First-principles data

We ran r2SCAN+rVV10 on Cl2 F1 Ga1 (space group Pnna) and found that its electron effective mass along [010] is 0.51 m_0, its electron effective mass me* along the a direction is 0.56 m_0 and its electron mass parallel to the c-axis is 0.69 m_0.